First-principles data

crystal; space group; system; theory; result
AlAu2Ca; P63/mmc; element: Al; DFT (PBE); "principal component of the electric field gradient at the aluminum nucleus 3.32 10²¹ V/m²; Al quadrupolar asymmetry parameter η_Q 0.00; C_Q(²⁷Al) 11.76 MHz; ν_NQR of the highest-frequency ²⁷Al line 3.53 MHz"
AlAuTi; P63/mmc; -; r²SCAN+rVV10; "principal component of the electric field gradient at the aluminum nucleus 3.24 10²¹ V/m²; Al quadrupolar asymmetry parameter η_Q 0.01; ν_NQR of the highest-frequency ²⁷Al line 3.45 MHz"